Q: What does DD-RSH-CAM give for interstitial Au in Ga3AlP4 [P-43m] (an ordered alloy) (remark: a lower state may be missing; a further charge may be stable; this method missed its lab check)?
A: The highest stable charge is 1 e and the lowest stable charge is -1 e.

Task: estimate the r2SCAN with HSE06 band edges result for a Re<sub>Cd</sub> center in zinc-blende CdS [F-43m, cubic].
Answer: highest stable charge 3 e and lowest stable charge 0.00 e

Task: estimate the r2SCAN with HSE06 band edges result for a Ni<sub>Y</sub> center in YAG (Al<sub>5</sub>O<sub>12</sub>Y<sub>3</sub>) [Ia-3d, cubic] (remark: a further charge may be stable; this method missed its lab check).
Answer: highest stable charge 2 e and lowest stable charge -2 e

Task: estimate the r2SCAN+rVV10 with HSE06 band edges result for a Sc<sub>Pb</sub> center in galena (PbS) [Fm-3m, cubic] (remark: a further charge may be stable; this method missed its lab check).
Answer: highest stable charge 1 e and lowest stable charge 0.00 e

Task: estimate the HSE06 result for Co on Hf's site in HfO2 [Pca21] (remark: the carriers may be the host's own; a charge may not be stable; a further charge may be stable; this method missed its lab check).
Answer: highest stable charge 3 e

Q: What does DD-RSH-CAM give for a Ba<sub>Sb</sub> center in stibnite (S<sub>3</sub>Sb<sub>2</sub>) (Wyckoff position 4c, coordinated by 6 S at an average distance of 2.84 Å) (remark: this method missed its lab check)?
A: The highest stable charge is 1 e and the lowest stable charge is -1 e.

Task: estimate the DD-RSH-CAM result for a Ba<sub>Sn</sub> center in ordered inverse spinel O<sub>4</sub>SnZn<sub>2</sub> [P4<sub>1</sub>22, tetragonal] (remark: the carriers may be the host's own; a charge may not be stable; a further charge may be stable).
Answer: highest stable charge 4 e

Q: What does DD-RSH-CAM give for a Ta<sub>i</sub> center in Al<sub>3</sub>GaP<sub>4</sub> [P-43m, cubic] (chemically ordered alloy) (remark: a lower state may be missing; a charge may not be stable; this method missed its lab check)?
A: The highest stable charge is 3 e and the lowest stable charge is -1 e.

Task: estimate the DD-RSH-CAM result for interstitial Cr in HfZrO4 [P-1] (an ordered alloy) (remark: a lower state may be missing; a further charge may be stable; this method missed its lab check).
Answer: highest stable charge 4 e

Task: estimate the DD-RSH-CAM result for an O<sub>i</sub> center in CdTe (remark: a lower state may be missing; a further charge may be stable; this method missed its lab check).
Answer: highest stable charge 0.00 e and lowest stable charge -2 e

Task: estimate the r2SCAN+rVV10 with HSE06 band edges result for interstitial Ag in GaAlSb2 [P-4m2] (an ordered alloy) (remark: a lower state may be missing).
Answer: highest stable charge 1 e

Task: estimate the DD-RSH-CAM result for a Be<sub>Mo</sub> center in 3R-MoS<sub>2</sub> [R3m, rhombohedral] (remark: a further charge may be stable).
Answer: highest stable charge 0.00 e